| formula | symmetry | functional | remark | formation energy [eV/atom] |
|---|---|---|---|---|
| NbSiC2 | P3m1 | DFT-PBEsol | - | 0.04 |
| barium strontium aluminum oxide BaSrAl₄O₈ | #1 | DFT-PBEsol | - | -3.11 |
| Cs4CdZnSi2 | C2/m | MACE-MPA-0 (machine-learned potential) | - | 0.04 |
| VMoWReSe₈ | #25 | rVV10 | - | -0.43 |
| In6S2OSe6 | Imm2 | hybrid DFT (HSE06) | - | -0.70 |
| intermetallic Re₂Ag | #69 | DFT-PBEsol | - | 0.47 |
| intermetallic TiCo₄Cu | #216 | TM | doubtful: it includes the strain energy of another functional's geometry | -0.08 |
| praseodymium nickel silicide PrNiSi | #109 | SevenNet-0 (machine-learned potential) | - | -0.72 |
| barium calcium cobalt silicide BaCaCo₂Si₂ | #99 | MACE-MPA-0 (machine-learned potential) | doubtful: it relaxed to a cell whose proportions differ from the given one's by over 8% | -0.45 |
| barium cobalt potassium nitride Ba₂CoKN | #123 | DFT (r2SCAN) | - | 0.18 |
| intermetallic BaPd₂Ga | #59 | hybrid DFT (HSE06) | - | -0.84 |
| CsHSb₂MoO₉ | #14 | r2SCAN+rVV10 | doubtful: it includes the strain energy of another functional's geometry | -1.73 |
| ordered Sn₀.₅Si₀.₅O₂ | #216 | DFT (r2SCAN) | - | -2.14 |
| intermetallic ZrCoPtAl | #216 | BLYP | - | -0.76 |
| intermetallic HfMn₂Cu | #123 | PET-OMat-S (machine-learned potential) | - | 0.08 |
| ordered Sn₁.₅Si₁.₅C | #156 | DFT-PBEsol | - | 0.20 |
| NbCo2Pb | Fm-3m | hybrid DFT (HSE06) | doubtful: it includes the strain energy of another functional's geometry | 0.05 |
| Cs3KPd2H4 | Amm2 | DFT-PBEsol | - | -0.23 |
| intermetallic ScMnPt₂ | #123 | WC | - | -0.80 |
| CdYPd₅AsP | #99 | DFT (r2SCAN) | - | -0.76 |
| calcium gold oxide Ca₄Au₂O | #11 | DFT (r2SCAN) | - | -1.33 |
| CdMgSeTe | #160 | r2SCAN+rVV10 | - | -0.92 |
| tantalum molybdenum oxide Ta₂MoO₆ | #162 | vdW-DF2 | - | -2.69 |
| BaSc₂S₄O₁₂ | #2 | DFT-PBEsol | - | -2.21 |